| formula | symmetry | case | theory | result | lab value |
|---|---|---|---|---|---|
| ZnAsP | Pna21 | carriers: holes, per-atom: 0.05 | r²SCAN | superconducting Tc at 0.05 holes/atom (r2SCAN) 2.8 K; r2SCAN-based critical temperature for superconductivity in anisotropic theory under p-type doping of 0.05 holes per atom 2.9 K; r2SCAN electron-phonon coupling constant λ at a doping of 0.05 holes per atom 0.54; ω_log (r2SCAN, 0.05 holes/atom) 17.4 meV | - |
| cesium lithium gallium arsenide Cs2LiGaAs2 | Pmm2 | - | r²SCAN | calculated bandgap energy 0.17 eV | - |
| strontium palladium silicide SrPd2Si2 | I4/mmm | wavelength: 800, thickness: 10 | PBEsol, from the optical spectrum | plasma frequency ωp of the free electrons 5.31 eV | - |
| calcium lanthanum iron boride CaLaFe4B4 | P4/mmm | - | r2SCAN+rVV10 | crystal density 5.59 g/cm³; energy above the convex hull of competing phases 120 meV atom⁻¹; cohesive energy Ec 5.33 eV atom⁻¹; DOS at EF 0.54 per eV per atom | - |
| I2OTa | Pmmn | - | r2SCAN+rVV10 | formation enthalpy -1.47 eV atom⁻¹ | - |
| S2Si | R3 | - | HSE | calculated lowest direct bandgap 4.45 eV | - |
| BNa3O3 | Cmc21 | - | r²SCAN | crystal density 2.56 g/cm³; cohesive energy Ec 4.70 eV atom⁻¹ | - |
| Ca-Al compound CaAl | P21/m | - | r²SCAN | crystal density 2.06 g/cm³; cohesive energy Ec 3.09 eV atom⁻¹; DOS at EF 0.252 per eV per atom | - |
| H2LaNaO3 | Fmmm | - | HSE | net magnetic moment μ 0.00 μB per atom | - |
| AlC2GeV4 | P-6m2 | - | GGA-PBEsol | electron-phonon-coupling-weighted log-average phonon energy 31.5 meV; λ × mean-squared phonon energy 376 meV² | - |
| tetragonal BiIO | - | - | r²SCAN | crystal density 7.57 g/cm³; energy above the convex hull of competing phases -26 meV atom⁻¹; cohesive energy Ec 3.17 eV atom⁻¹ | density 7.922 g/cm³ |
| zinc arsenide ZnAs2 | P21/c | - | r²SCAN | electron effective mass m* 0.17 m₀ | electron mass 0.35 m_e (monoclinic) |